Calculated properties

We ran r²SCAN+SOC on the lanthanum zirconium nitride La4ZrN5 [I4/m, No. 87] and found that its volume is 17.0 Å³/atom.

We ran DD-RSH-CAM on lithium niobate-type magnesium metatitanate (+2% biaxial strain in the (0001) plane, other dimensions held) and found that its calculated smallest direct gap is 6.796 eV. As measured, unstrained MgTiO3 (R-3) has a band gap of 3.7 eV (298 K).